Computed values

Q: What does DFT-r2SCAN give for rock-salt aluminum arsenide?
A: The electronic density of states near the Fermi level (within about 0.2 eV) is 0.349 states/eV per atom, the Fermi-surface average of v$_F$ is 7.430 10⁵ m/s and the energy relative to zinc blende is 364.2 meV per atom.

Q: What does DFT-PBEsol give for BiZn4CsAs2 [P4/mmm] (+2% [001] uniaxial strain, lateral dimensions fixed)?
A: The electronic density of states near the Fermi level (within about 0.2 eV) is 0.169 states/eV per atom, the strain-induced change in total energy is 1.458 meV per atom and the axial stress under uniaxial loading (tensile positive) is 0.896 GPa.

Task: estimate the DFT (LDA) result for AuAg [P$\bar{3}$m1, trigonal].
Answer: electronic density of states near the Fermi level (within about 0.2 eV) 0.303 states/eV per atom and Fermi-surface average of v$_F$ 12.20 10⁵ m/s

Task: estimate the r²SCAN+rVV10 result for Sc$_3$Ru$_2$Au [Cmmm, orthorhombic].
Answer: electronic density of states near the Fermi level (within about 0.2 eV) 0.271 states/eV per atom

Task: estimate the DFT-HSE06 result for BaTiRuAs$_2$ [I$\bar{4}$m2, tetragonal].
Answer: electronic density of states near the Fermi level (within about 0.2 eV) 0.409 states/eV per atom

Task: estimate the rVV10 result for Ge2SSe2Te [P3m1].
Answer: electronic density of states near the Fermi level (within about 0.2 eV) 0.542 states/eV per atom

Task: estimate the MVS result for Zr$_3$S$_4$Te$_2$ [P3m1, trigonal] (-3% biaxial strain in the (0001) plane, other dimensions held).
Answer: electronic density of states near the Fermi level (within about 0.2 eV) 0.231 states/eV per atom

Q: What does DFT-HSE06 give for CrB-type VB [Cmcm] (-0.8% uniaxial strain along [010])?
A: The electronic density of states near the Fermi level (within about 0.2 eV) is 0.207 states/eV per atom, the Fermi-surface average of v$_F$ is 4.788 10⁵ m/s, the strain-induced change in total energy is 1.222 meV per atom and the axial stress under uniaxial loading (tensile positive) is -5.728 GPa.

Q: What does HISS give for TaV2SiC4 [P3m1] (+2% biaxial strain in the (10-10) plane)?
A: The electronic density of states near the Fermi level (within about 0.2 eV) is 0.382 states/eV per atom, the strain-induced change in total energy is 12.05 meV per atom and the half-trace of the in-plane stress tensor (compression negative) is 8.167 GPa.

Task: estimate the DFT-HSE06 result for La3AuIn2 [P4/mmm].
Answer: electronic density of states near the Fermi level (within about 0.2 eV) 0.670 states/eV per atom, G$_H$ 25.60 GPa, VRH-averaged elastic modulus E 66.21 GPa, elastic stiffness coefficient c$_{11}$ 74.49 GPa, elastic stiffness coefficient c$_{12}$ 32.04 GPa and elastic stiffness coefficient c$_{13}$ 47.09 GPa

Task: estimate the DFT-PBEsol result for BaZn$_2$GaGe [I$\bar{4}$m2, tetragonal].
Answer: electronic density of states near the Fermi level (within about 0.2 eV) 0.418 states/eV per atom, G$_H$ 28.79 GPa, VRH-averaged elastic modulus E 73.77 GPa, elastic stiffness coefficient c$_{11}$ 84.61 GPa, elastic stiffness coefficient c$_{12}$ 35.84 GPa and elastic stiffness coefficient c$_{13}$ 44.92 GPa

Q: What does DFT-HSE06 give for La$_3$ZnCd$_2$ [P4/mmm, tetragonal]?
A: The electronic density of states near the Fermi level (within about 0.2 eV) is 0.905 states/eV per atom, the G$_H$ is 23.85 GPa, the VRH-averaged elastic modulus E is 60.79 GPa, the elastic stiffness coefficient c$_{11}$ is 63.27 GPa, the elastic stiffness coefficient c$_{12}$ is 37.71 GPa and the elastic stiffness coefficient c$_{13}$ is 34.60 GPa.

Q: What does HISS give for Zr2CAs [P63/mmc]?
A: The electronic density of states near the Fermi level (within about 0.2 eV) is 0.366 states/eV per atom.

Task: estimate the DFT (LDA) result for ScZr$_2$MgN [P4/mmm, tetragonal].
Answer: electronic density of states near the Fermi level (within about 0.2 eV) 0.464 states/eV per atom

Q: What does DFT-HSE06 give for Au$_2$AgIn [I4/mmm, tetragonal]?
A: The electronic density of states near the Fermi level (within about 0.2 eV) is 0.255 states/eV per atom and the Fermi-surface average of v$_F$ is 14.67 10⁵ m/s.

Q: What does OFR2 give for CaLaPd$_2$As$_2$ [P$\bar{3}$m1, trigonal] (+1.2% uniaxial strain along [11-20])?
A: The electronic density of states near the Fermi level (within about 0.2 eV) is 0.295 states/eV per atom.

Q: What does DFT-HSE06 give for Mg$_4$IrAgGe$_2$ [P$\bar{6}$m2, hexagonal]?
A: The electronic density of states near the Fermi level (within about 0.2 eV) is 0.205 states/eV per atom.

Q: What does DFT-HSE06 give for InGa [P4/mmm]?
A: The electronic density of states near the Fermi level (within about 0.2 eV) is 0.354 states/eV per atom.

Q: What does HSEsol give for ZnPdAu6 [I4/mmm] (on the lattice of CdPdAu6) (remark: doubtful)?
A: The electronic density of states near the Fermi level (within about 0.2 eV) is 0.279 states/eV per atom.

Task: estimate the DFT (LDA) result for Co$_3$GaAl$_2$ [P4/mmm, tetragonal].
Answer: electronic density of states near the Fermi level (within about 0.2 eV) 0.543 states/eV per atom

Q: What does DFT-PBEsol give for MgAu$_2$ZnAl [P3m1, trigonal]?
A: The electronic density of states near the Fermi level (within about 0.2 eV) is 0.242 states/eV per atom, the ħω_p (directional average) is 6.153 eV, the intraband plasma frequency ω$_p$ (E ∥ ab) is 6.247 eV, the Drude ħω_p (c-axis component) is 5.960 eV, the product of resistivity and electron mean free path, averaged over directions is 13.96 10⁻¹⁶ Ω m² and the basal-plane resistivity scaling figure of merit (ρ$_{0λ}$) is 13.67 10⁻¹⁶ Ω m².

Q: What does LDA (VWN) give for Mg$_4$PdAg$_2$ [R$\bar{3}$m, rhombohedral]?
A: The electronic density of states near the Fermi level (within about 0.2 eV) is 0.376 states/eV per atom.

Task: estimate the BEEF-vdW result for Ti$_2$RuCu [Fm$\bar{3}$m, cubic].
Answer: electronic density of states near the Fermi level (within about 0.2 eV) 0.857 states/eV per atom, Fermi-surface average of v$_F$ 2.937 10⁵ m/s, G$_H$ 41.65 GPa, VRH-averaged elastic modulus E 115.2 GPa, elastic stiffness coefficient c$_{11}$ 187.3 GPa and elastic stiffness coefficient c$_{12}$ 152.4 GPa

Task: estimate the HSEsol result for CaLaNiCu [Amm2] (-4.5% uniaxial strain along [001], other dimensions held).
Answer: electronic density of states near the Fermi level (within about 0.2 eV) 0.555 states/eV per atom, Fermi-surface average of v$_F$ 4.320 10⁵ m/s, strain-induced change in total energy 8.856 meV per atom and axial stress under uniaxial loading (tensile positive) -3.104 GPa

Task: estimate the DFT-HSE06 result for DyFe2O6 [No. 162].
Answer: electronic density of states near the Fermi level (within about 0.2 eV) 0.175 states/eV per atom and largest atomic spin magnetic moment 4.918 μ_B

Q: What does DFT-HSE06 give for LaZrPd$_2$Sb$_2$ [P$\bar{3}$m1, trigonal] (remark: doubtful: the average over energy may be far from the value at the Fermi level itself, and can even change the other way)?
A: The electronic density of states near the Fermi level (within about 0.2 eV) is 0.371 states/eV per atom.

Q: What does HSEsol+SOC give for Hf$_2$IrRh [Fm$\bar{3}$m, cubic]?
A: The electronic density of states near the Fermi level (within about 0.2 eV) is 0.588 states/eV per atom and the Fermi-surface average of v$_F$ is 5.690 10⁵ m/s.

Task: estimate the DFT-PBEsol result for Ta$_2$NbVN$_4$ [Pmm2, orthorhombic].
Answer: electronic density of states near the Fermi level (within about 0.2 eV) 0.088 states/eV per atom, G$_H$ 245.0 GPa, VRH-averaged elastic modulus E 595.1 GPa, Voigt-Reuss-Hill Poisson ratio ν$_{VRH}$ 0.215, isotropic aggregate V$_P$ 7.653 km s⁻¹ and v$_t$ (polycrystal) 4.613 km s⁻¹

Task: estimate the DFT-r2SCAN result for BaAg3Si [I4mm].
Answer: electronic density of states near the Fermi level (within about 0.2 eV) 0.356 states/eV per atom

Task: estimate the TPSS result for ZrCuAl [P6$_3$/mmc, hexagonal] (on the lattice of TiCuAl).
Answer: electronic density of states near the Fermi level (within about 0.2 eV) 0.723 states/eV per atom

Task: estimate the DFT-PBEsol result for Rh2PtSc [P4/mmm] (at 10 GPa).
Answer: electronic density of states near the Fermi level (within about 0.2 eV) 0.788 states/eV per atom and Fermi-surface average of v$_F$ 4.670 10⁵ m/s

Task: estimate the DFT (LDA) result for Ti$_4$NiPd [Cmmm, orthorhombic] (on the lattice of Ti4PdAu).
Answer: electronic density of states near the Fermi level (within about 0.2 eV) 0.960 states/eV per atom